At the LAK on r2SCAN geometries level, an O atom (bonded to 3 In and 1 Zn; 3.56 Å from the defect) at interstitial H (charge -1; as a hydroxyl; nearest metals In at 2.7 Å, In at 2.8 Å, Ga at 3.2 Å, In at 3.5 Å and Zn at 3.5 Å) in a-InGaZnO4 model prepared by cooling at 270 K/ps (remark: such values missed their lab check; a learned potential made the glass; it may ionize in a larger cell; metals trap two of the electrons, and in HSE06 such forms are almost never as stable as charge +1) shows an oxygen-17 quadrupolar coupling C_Q of -2.03 MHz.
At the HSE06 ΔSCF on r2SCAN geometries level, an In atom (neighbours O at 2.04, 2.05, 2.09, 2.13 and 2.21 Å; nearest metal Ga at 2.99 Å; 3.76 Å from the defect) at an O vacancy (charge +2; the missing O was bonded to 4 In; nearest metals In at 2.2 Å, In at 2.2 Å, In at 2.7 Å, In at 3.4 Å and In at 3.7 Å) in non-crystalline In–Ga–Zn oxide with [In]:[Ga]:[Zn] = 4:1:1 (remark: not checked against measurements; a learned potential made the glass; includes a lasting rearrangement of the glass; without the cell's charged background, about 0.2 eV higher per unit of positive charge) shows an In 3d chemical shift in binding energy, referenced to the average of all In sites in the defect-free film of -0.66 eV.
At the HSE06-D3(BJ) on r2SCAN+rVV10 geometries level, a parallel bilayer of MoSe2 in AbA BcB stacking (at -1% biaxial strain, sites lettered from the bottom, anions in capitals) (remark: not checked against measurements) shows an electrostatic potential step Δφ across the slab (vacuum above minus below) of -43.8 mV.
According to PBEsol, lanthanum-doped wurtzite AlN, 8.33% of cation sites, column-ordered along the c direction (no external stress, supercell composition Al44La4N48) (remark: the same calculation in r2SCAN+rVV10 missed its lab check) has an in-plane optical dielectric constant (perpendicular to c) of 5.11 and a high-frequency dielectric constant parallel to the c axis of 5.18.
At the r2SCAN level, an O atom (bonded to 2 In and 1 Ga; to 3 In and 1 Ga without the defect; 2.91 Å from the defect) at an O vacancy (charge +2; the missing O was bonded to 3 In; nearest metals In at 2.3 Å, In at 2.4 Å, In at 2.5 Å, In at 2.8 Å and Ga at 3.7 Å) in amorphous In-Ga oxide (In:Ga = 3:1) (remark: not checked against measurements; a learned potential made the glass; without the cell's charged background, about 0.2 eV higher per unit of positive charge; with the core hole its sign may differ) shows an initial-state ΔBE(O 1s) vs. the O mean in the defect-free film of -0.11 eV and a ΔEB(O 1s, initial state) with respect to the same site in the defect-free cell of 0.24 eV.
At the RPBE//r2SCAN+rVV10 level, the etch step (*O)2(*S)SiF + HCl(g) → (*O)2SiClF + *SH (HCl breaking the Si-S back bond; S in place of one of the site's O neighbours) on (101) surface of α-cristobalite SiO2 with a single-silanol density of 4.9 nm⁻² (periodic slab with a lateral area of 1.63 nm²) (remark: r2SCAN+rVV10 missed its lab check on barriers) shows an activation energy Ea with respect to the adsorbed reactant state of 1.39 eV, a saddle-point energy relative to the separated-reactant asymptote of 1.34 eV, a reverse barrier of -0.12 eV and a ΔE‡_overall (maximum of Ej − Ei with state j after state i) of 1.51 eV.
According to r2SCAN+rVV10//rev-vdW-DF2, the reaction dmap* → CH3N(CH3)CH2C(CH3)O* + H* on Cu(111) (dmap: 1-dimethylamino-2-propoxide) (remark: not checked against measurements) has a reaction energy for separately adsorbed reactants and products of 0.82 eV.
At the PBE0-D3(BJ)//ωB97X-D3(BJ) level, gaseous Mo(O)HCl (name: chlorohydridooxomolybdenum) (remark: not checked against measurements) shows a vertical ionization potential of 9.70 eV, an adiabatic ionization energy (AIE) including structural rearrangement of the cation of 8.41 eV, a vertical electron affinity of 1.51 eV, an adiabatic electron affinity (AEA) of 1.58 eV and an anion vertical detachment energy of 1.64 eV.
According to optB88-vdW//r2SCAN+rVV10, trimethylindium adsorbed on a full inhibitor layer of aniline (bound by aniline → C6H6N* + ½ H2; 2.6 per nm²), less one molecule per cell, on bare Mo(110) (1.54 nm² cell) (remark: not checked against measurements) has an energy of molecular adsorption, with negative values meaning bound of -1.95 eV.
At the RPBE//rev-vdW-DF2 level, the reaction Ti(N(CH3)2)(NH3)* → Ti(N(CH3)2)* + NH3* on N/Ti-terminated TiN(100) shows a forward barrier Ea,fwd, referenced to the adsorbed reactant of 0.53 eV.
At the PBEsol ΔSCF on r2SCAN+rVV10 geometries level, a surface Ti atom (bonded to 7 Si, and to O of the adsorbate; 0.1 Å above the adsorbate-free surface's top heavy atom) beside intact adsorbed AlMe2(OiPr) on bare C54-TiSi2(001) (coverage 0.64 per nm²) (remark: its lab check passed, but had no case like this; the thin slab distorts; the surface is metastable, as it has a lower form; its calibration, in a metal, may not carry over; a bond of the surface opens) shows a Ti 2p3/2 core-electron binding energy (CEBE) from EF on a scale anchored to one measured line of 454.12 eV.
At the CCSD(T)//ωB97X-D3(BJ) level, gaseous InEt3 (name: triethylindium) (remark: not checked against measurements) shows a vertical ionization potential of 8.39 eV, an adiabatic IE of 7.48 eV, an adiabatic electron affinity (AEA) of 0.39 eV and an anion vertical detachment energy of 1.06 eV.
According to r2SCAN + Landauer transport, the hcp Ru(0001) / 12 atomic planes of O-terminated rutile RuO2(100) / hcp Ru(0001) junction (stack given from the bottom up, 12/5/12 in-plane cell matching, maximum strain 3%, parallel close-packed rows) (remark: this method missed its lab check on sharp joins of pure metals; an idealized interface; a layer is distorted or partly rebuilt; a lower structure may exist) has a specific resistance (resistance × area) of 3.69 fΩ m², a mean electron reflectivity of 86.3 % and a Landauer conductance per unit area of 0.2340 ×10¹⁵ S/m².
According to TASK on r2SCAN geometries, 0.463 at.% B-substituted Ge (Fd-3m, impurity density 2.0×10²⁰ cm⁻³) (neutral dopants arranged periodically, fixed undoped r2SCAN cell, without spin-orbit interaction, Ec evaluated at L) (remark: not checked against measurements) has a position of the Γ conduction-band minimum relative to Ec before doping of -0.077 eV, a Gamma-valley energy shift with respect to the CB edge due to doping of -0.002 eV, an energy of the Δ valley (0.81 of the way from Γ to X) above the conduction band minimum in the undoped host of 0.439 eV and a doping-induced shift of the conduction band valley at 0.81 of the way from Γ to X relative to the band edge of 0.003 eV.
According to ωB97M-V//ωB97X-D3(BJ), the polar dissociation of an isolated TeF3 molecule to TeF2⁺ and F⁻ by electron impact (remark: not checked against measurements) has a minimum energy thermochemically required for the reaction at 0 K of 9.13 eV.
According to scalar-relativistic r2SCAN, the H + Mo system (two neutral atoms in free space) (lowest electronic state found, interaction energy divided by the bare nuclear Coulomb repulsion) (remark: not checked against measurements) has a screening function of the repulsive pair potential at 0.25 Å of 0.230, a screening function of the repulsive pair potential at 0.3 Å of 0.192, a screening function of the repulsive pair potential at 0.35 Å of 0.161, a screening function of the repulsive pair potential at 0.4 Å of 0.135, a screening function of the repulsive pair potential at 0.45 Å of 0.112 and a screening function of the repulsive pair potential at 0.5 Å of 0.0925.
At the r2SCAN+rVV10 level, a free-standing (001) slab of polar orthorhombic (Pca21) ZrO2 with 6 cation layers ([001] polar axis, two-sided HF adsorption, 1 per side per 27 Å² cell, sides defined by the as-cut polarization) (remark: not checked against measurements; the film left that phase as it relaxed, and what it became depends on the search; sensitive to the arrangement of H; the k-mesh can miss a band edge) shows an ionization energy at the positive polar face of 7.55 eV, an ionisation energy at the polarisation's negative face of 7.76 eV, an electron affinity E_vac − EC on the side with positive bound polarization charge of 3.21 eV, an electron affinity of the negative polar surface of 3.42 eV and a calculated energy gap (counting any surface states) of 4.34 eV.
According to r2SCAN-D4//ωB97X-D3(BJ), the gas-phase dissociative ionization e⁻ + ZrH2F → ZrHF + H⁺ + 2 e⁻ (remark: not checked against measurements) has a minimum energy thermochemically required for the reaction at 0 K of 16.65 eV.
According to PBEsol, the band of the Si-H stretch of SiH bonded to three Si (2 modes per cell) at the reacting site before the step Si-H* + SiMe3Cl → Si-SiMe3* + HCl on H/Si(100)-(2×1) at 1 ML coverage (one H on each dimerized Si) (lateral cell size 1.2 nm²) has an ω_harm (intensity-weighted mean) of 2095 cm-1.
At the HSE06//r2SCAN+rVV10 level, the removal of one surface atom as SiF4(g) on β-Si3N4(0001) precovered with 6.0 F nm⁻² and 6.0 NH nm⁻², with a further 4.0 HF nm⁻² adsorbed (lateral cell area of 1.50 nm²) (remark: not checked against measurements; a rebuilt layer, which a real surface needn't reach; an upper bound) shows an energy of removal at the most favourable site found, using surface ligands where any are needed of 1.91 eV.
At the rev-vdW-DF2 level, Ni(CH3CH(CH3)NCHCHNC(CH3)CH3)* on Ni/Si-terminated NiSi(111) shows a sum of net atomic Bader charges over the adsorbate of -1.92 e, a work function change upon adsorption at one adsorbate per 1.54 nm² of -0.96 eV and a largest harmonic frequency of the adsorbed species of 3098 cm-1.
According to r2SCAN+rVV10//rev-vdW-DF2, the reaction Ir(EtCp)(chd)* + O* → Ir(cyclo[C(CHCH3)CHCHCHCH])(chd)* + OH* on Ir(111) (chd: 1,3-cyclohexadiene) (remark: the same calculation in rev-vdW-DF2 missed its lab check) has an activation barrier with respect to the separately adsorbed reactants of 1.56 eV.
At the ωB97X-D3(BJ) (ωB97X-V for some structures) level, the gas-phase reaction MoOF4 + cyclo[CH2SiH2CH2SiH2] → MoO(CH2SiH2CH2SiH2F)F3 (second reactant: a molecular model of a carbosilane ring of two Si; surface modeled: a low-k organosilicate) shows an activation entropy at 298 K and 1 bar relative to the separated reactants on the singlet surface of -167.2 J/(mol K) and a ZPE correction to the singlet barrier height measured from the isolated reactants of 2.4 kJ/mol.
At the HSE06 level, interstitial Fe in InAl7N8 (space group Cm) (an ordered alloy) shows a shortest Fe–N separation, defect charge +3 of 1.93 Å, a shortest Fe–N separation, defect charge +2 of 2.00 Å, a shortest Fe–N separation, defect charge +1 of 2.06 Å and a shortest Fe–N separation, defect charge 0 of 1.85 Å.